Simulation summary

When O abstraction from HCOOH* forming CHOH* and O* on Ir(111) functionalized with 1.9 acac per nm² (1.61 nm² cell, acac: acetylacetonate) is calculated with r2SCAN+rVV10//rev-vdW-DF2 (remark: the same calculation in rev-vdW-DF2 missed its lab check on clean surfaces' barriers; any barrier to entering the layer is left out), the E$_{TS}$ relative to the gas-phase reactant is 0.01 eV.
When the reaction Mo(PhMe)2* → Mo(cyclo[C(CH2)CHCHCHCHCH])(PhMe)* + H* on Mo(110) precovered with 1.1 PhMe per nm² (1.75 nm² surface supercell) is calculated with rev-vdW-DF2 (remark: this method missed its lab check on clean surfaces' barriers; the barrier may be far too high, as the path may not begin at the reactant's lowest pose; any barrier to entering the layer is left out), the E$_{TS}$ relative to the gas-phase reactant is -1.30 eV.
When CH$_{3}$CH(CH$_{3}$)OH(ads) → CH$_{3}$CH(CH$_{2}$)OH(ads) + H(ads) on Rh(111) at a Cl precoverage of 6.0 nm⁻² (1.01 nm² surface supercell) is calculated with RPBE//rev-vdW-DF2 (remark: any barrier to entering the layer is left out), the E$_{TS}$ relative to the gas-phase reactant is 1.36 eV.
We ran r2SCAN+rVV10//rev-vdW-DF2 on the reaction Ru(PhEt)(chd)* → Ru(cyclo[C(CH2CH2)CHCHCHCHCH])(chd)* + H* on Ru(10-15) precovered with 11.8 H per nm² (1.69 nm² cell, PhEt: ethylbenzene, chd: 1,3-cyclohexadiene) (remark: the same calculation in rev-vdW-DF2 missed its lab check on clean surfaces' barriers; any barrier to entering the layer is left out) and found that its E$_{TS}$ relative to the gas-phase reactant is -3.61 eV.